DFT results

- gaseous P4, name: tetraphosphorus: ωB97M-V//ωB97X-D3(BJ) phosphorus 3p content of the orbital containing the added electron in the relaxed negative ion 93 %, r_rms of the extra electron's orbital in the relaxed anion 2.4 Å
- nitrided SiO2 film on the Si(001) substrate, model's 6 Si atoms bonded to three Si and one O in the Si in a stack: PBEsol on HSE06 geometries (remark: atoms' shifts narrowly missed their lab check; one small model of the interface; the frozen core made Si's shifts 12% too large in test molecules) mean initial-state Si 2p BE shift vs. the mean line inside the Si 0.50 eV, minimum initial-state Si 2p core-level shift relative to the mean line inside the Si 0.29 eV, highest Si 2p core-level binding-energy shift without final-state effects, measured from the mean line inside the silicon 0.73 eV
- a-Si3N4 surface bearing 4.3 NH2 groups and 4.3 NH groups per nm², reaction N-H* + Ru(tmm)(CO)3 → N-Ru(CO)3(tmm·H)* (Ru(tmm)(CO)3 = tricarbonyl(trimethylenemethane)ruthenium) at a full inhibitor layer of butanoic acid (bound by nPrCOOH + NH2* → C4H7O2* + NH3; 4.3 per nm²), 1.16 nm² surface unit cell, gas-phase pressure of 10 Pa: transition-state theory on ωB97M-V//r2SCAN+rVV10 (remark: not checked against measurements; from a constrained structure, not a true saddle; its edge-sharing tetrahedra may be unusually reactive; one patch of a glass that a learned potential made; the slab has a lower form; the true top may be higher; with estimated vibrations) log k (base 10, k in s⁻¹) for the surface reaction from the adsorbed state at 250 °C -10.6
- overall reaction RhH(PF3)4(g) + (1/4)CH3CH2OH(g) → Rh(s) + 4PF3(g) + (1/2)CH4(g) + (1/4)H2O(g): CCSD(T) with measured sublimation enthalpies reaction enthalpy at 298 K 1.49 eV
- gaseous PCl2(NHMe), name: dichloro(methylamino)phosphine: ωB97M-V//ωB97X-D3(BJ) weight of Cl-centered 3p orbitals in the vertical-ionization hole orbital 41 %, weight of P-centered 3p orbitals in the vertical-ionization hole orbital 34 %, weight of P-centered 3s orbitals in the vertical-ionization hole orbital 17 %, root-mean-square (RMS) radius of the orbital from which the electron is removed in vertical ionization 1.9 Å
- trigonal W2C (tungsten semicarbide) [P-31m, trigonal], Ni diffusion via vacancies, replacing tungsten, with a tungsten-site vacancy as its partner: HSE06 on r2SCAN geometries (remark: not checked against measurements; a hybrid on so coarse a k-mesh is unreliable in a metal; activation energies built on it missed their lab check) E_m in the (001) plane 2.93 eV
- (10-12)[1-210] symmetric tilt grain boundary in hcp Ru, pulled along its normal at 0 K with the lateral lattice held, 32-site bicrystal 2.7 Å across at its narrowest with boundaries 13 Å apart, 450 eV cutoff, strain counted from the clean bicrystal's length: r²SCAN distance between the Ru-Ru neighbours that the load stretches most (at 0% strain) 2.94 Å, largest void radius r_void to the nearest atomic center at ε = 0% 1.9 Å
- CH3CH2CH2CH3 adsorbed on the (110) facet of Mo3Si with Si as the terminating layer: RPBE//rev-vdW-DF2 (remark: the same calculation in rev-vdW-DF2 missed its lab check) E_ad (negative = bound) 0.25 eV, formation energy with CH4(g) and H2(g) as reference states 2.63 eV
- Pt(111) with 3.7×10¹⁴ cm⁻² Cl adsorbed on the terrace, etch step *PtCl3 + *Cl → PtCl4(g) (the Pt is an adatom, and takes Cl from the terrace), lateral cell area of 1.07 nm²: r2SCAN+rVV10 (remark: its electronic state is in doubt; the open-shell product is less sure) ZPVE correction to the reaction energy to the isolated products -0.02 eV
- gaseous Mo(SiH3)I3: ωB97X-D3(BJ) μ 0.75 D
- electron ionization of gaseous GaCl2(AsH3) with neutral loss of GaCl2 to leave AsH3⁺ and 2 free electrons: ωB97M-V//ωB97X-D3(BJ) (remark: not checked against measurements) thermochemical threshold at 0 K 10.03 eV
- P21/c HfO2 with 6.25% of the cations replaced by Gd and 6.25% by Nb, cell and ions relaxed to zero stress, single Hf28Gd2Nb2O64 SQS cell: r2SCAN+rVV10 effective CN of O 3.4, mean bond length of oxygen atoms 2.127 Å